Computed values

## CuInCl4 in P2/m, at p = 2 GPa
PBE+D3(BJ) results
longest Cu bond length in the first coordination shell: 2.525 Å
volumetric strain: -7.378 %

## CsAuCuCl3 in Ama2, -0.8% [100] uniaxial strain
DFT (PBE) results
longest Cu bond length in the first coordination shell: 2.264 Å
strain averaged over the two transverse directions: 0.180 %

## K2CuAs in Cmcm, ε_biax = -2.25% in the (001) plane
DFT (PBE) results
longest Cu bond length in the first coordination shell: 2.350 Å
strain perpendicular to the (001) plane: 2.125 %

## Cu6ZnBi in Pmm2
DFT (r2SCAN) results
longest Cu bond length in the first coordination shell: 3.245 Å

## Ni2CuSn in Ama2, ε_biax = +1.2% in the (001) plane
DFT (PBEsol) results
longest Cu bond length in the first coordination shell: 2.817 Å
strain perpendicular to the (001) plane: -1.122 %

## CuCo2BiO4 in C2/m, at p = 15 GPa
DFT (PBEsol) results
longest Cu bond length in the first coordination shell: 2.072 Å
volumetric strain: -7.304 %

## Hf4AgCu in C2/m, -3% [001] uniaxial strain
DFT (PBEsol) results
longest Cu bond length in the first coordination shell: 3.170 Å
strain averaged over the two transverse directions: 1.046 %

## cesium tribromocuprate(II) in C2221, ε_biax = -1.5% in the (010) plane
DFT (r2SCAN) results
longest Cu bond length in the first coordination shell: 2.523 Å
strain perpendicular to the (010) plane: 0.767 %

## CuAlF4 in Cmmm, at p = 1 GPa
PBE+D3(BJ) results
longest Cu bond length in the first coordination shell: 2.172 Å
volumetric strain: -2.264 %

## Ti4NiCu3Al4 in Pm, ε_biax = +0.75% in the (001) plane
DFT (PBE) results
longest Cu bond length in the first coordination shell: 2.926 Å
strain perpendicular to the (001) plane: -0.451 %

## Co2NiCu2 in Imm2, +0.5% biaxial strain in the (010) plane
DFT (PBEsol) results
longest Cu bond length in the first coordination shell: 2.504 Å
strain perpendicular to the (010) plane: -0.647 %

## Pd3AgCu2Sn2 in Pm, -0.8% biaxial strain in the (001) plane
DFT (PBE) results
longest Cu bond length in the first coordination shell: 3.165 Å
strain perpendicular to the (001) plane: 1.013 %